Formula & Functional & Remark & Migration energy of the F–vacancy pair on W sites along [1-10] [eV] & Migration energy of the F–vacancy pair on W sites along [11-4] [eV] & Em of interstitial F along [1-10] [eV] & Em of interstitial F along [11-4] [eV] \\
\hline
F diffusion along the Σ9 (221)[1-10] STGB in bcc W & r2SCAN & this method missed its lab check; may depend on the cell's width & 1.49 & 2.22 & 1.44 & 1.70 \\